DFT results

Pt(111) (clean surface), ordered monolayer of the phosphonic acid C6H6F9O3P (R-PO(OH)2 → RPO3H* + ½ H2, R = 1H,1H,2H,2H-perfluorohexyl) | BEEF-vdW on rev-vdW-DF2 geometries (remark: not checked against measurements; a small difference, which magnifies errors) | reaction energy per additional molecule as coverage goes from 2.50 to 3.00 nm⁻² (negative if favourable): -0.9 eV | reaction energy per additional molecule as coverage goes from 3.00 to 3.75 nm⁻² (negative if favourable): -0.9 eV